First-principles data

Compound	Symmetry	Functional	Result
Fe3Co2Ni3	Immm	DFT (r2SCAN)	Vzz at the Co nucleus 1.01 ×10²¹ V/m²; ηQ(Co) 0.88; absolute value of the nuclear quadrupole coupling constant of cobalt 10.3 MHz; highest nuclear quadrupole resonance frequency of cobalt 2.02 MHz
CaSn(PO4)2	C2/c	DFT (r2SCAN)	Vzz at the Ca nucleus -3.14 ×10²¹ V/m²; ηQ(Ca) 0.69; absolute value of the nuclear quadrupole coupling constant of calcium 3.10 MHz; highest nuclear quadrupole resonance frequency of calcium 0.631 MHz; Vzz at the Sn nucleus -7.17 ×10²¹ V/m²; ηQ(Sn) 0.57